Calculated properties

Crystal	Space group	Case	Method	Strain energy [meV/atom]	Shear stress τ [GPa]
Ti₂Mo₂CN₃	#44	strained +6.75% in shear between [001] and [100]	MACE-MPA-0 (machine-learned potential)	19.66	9.426